DFT results

FeRu3Al12 in Amm2 by r2SCAN meta-GGA -> onset of strong absorption (10 per μm) 1.136 eV, reflectance at 589 nm 44.07 %, refractive index at 589 nm 4.392, extinction coefficient at 589 nm 1.528, refractive index at 193 nm 1.409, extinction coefficient at 193 nm 2.621
SrGeF6 in R-3m by DFT-LDA (remark: doubtful: it includes the strain energy of another functional's geometry) -> formation energy -3.29 eV/atom